Sc3S2 (R-3m), (11-20) surface, 7.1 Å film; HISS; D(E) averaged from about 0.2 eV below to about 0.2 eV above EF: 0.547 states/eV per atom
TiCu2Ga (Fm-3m, cubic), (110) surface, 8.4 Å slab; mBEEF (remark: doubtful: it includes the strain energy of another functional's geometry); surface formation energy: 1.70 J/m^2
TaW5Mo2 (Pbam); TM; D(E) averaged from about 0.4 eV below to about 0.4 eV above EF: 0.442 states/eV per atom
La4YGa5 (P4/mmm, tetragonal), (110) surface, 10.3 Å slab; DFT (PBEsol); D(E) averaged from about 0.2 eV below to about 0.2 eV above EF: 0.696 states/eV per atom